Calculated properties

1. the reaction N2O* → N2* + O* on Ru(0001) precovered with 2.9 PF3 per nm², 1.02 nm² cell: rev-vdW-DF2 d(N–O) at the transition state for the bond being cleaved 1.45 angstrom, imaginary frequency of the transition state (magnitude, rigid slab) 75 cm-1, transition-state net Bader charge of the adsorbate -1.19 e, ZPE correction to Ea,fwd -0.01 eV